| Formula | Symmetry | Method | Formation enthalpy [eV atom⁻¹] |
|---|---|---|---|
| NaNi2SnTe2 | P63/mmc | r2SCAN | -0.45 |
| Au10C30Pd2Zr33 | P3 | r2SCAN | -0.86 |
| MoO5Si | P4/n | r²SCAN+U+rVV10 | -2.30 |
| ThNi2Si2 | I4/mmm | r2SCAN | -0.86 |
| Mo8N18Ta3 | Amm2 | r2SCAN | -0.67 |
| Er2PbPt2Sm3 | I-42m | r2SCAN | -0.95 |
| Ni2PdGe2 | Cmcm | r2SCAN | -0.23 |
| AsCa6K2 | P-3m1 | r²SCAN+rVV10 | -0.27 |